First-principles data

We ran PBEsol+D3(BJ) on C$_{As}$ in SC16 GaAs (Pa$\bar{3}$) (C doping level: 12.5%) and found that its calculated highest occupied to lowest unoccupied eigenvalue gap is 0.000 eV.